First-principles data

Ni_6 supported on single-layer h-BN, most favorable adsorption geometry found, cluster unreacted with the surface; rev-vdW-DF2 (remark: the same calculation in r2SCAN+rVV10 missed its lab check; the program warned about an electronic state; a cluster changed between flat and heaped in this method; the flat form isn't level); binding energy per atom relative to free atoms (positive = bound) 2.82 eV
Σ99 (557)[1-10] symmetric tilt grain boundary in diamond-cubic C; r2SCAN (remark: from thin grains and few k-points, so it can be tenths of an eV off; a lower structure may exist; the cell has a built-in field); highest occupied eigenvalue relative to the bulk VBM -0.27 eV; lowest empty level referenced to the bulk CBM -0.23 eV